{"formula": "K2ThO3", "sg": "C2/c", "xc": "r2SCAN+rVV10", "mean atomic volume [Å³/atom]": 18.3}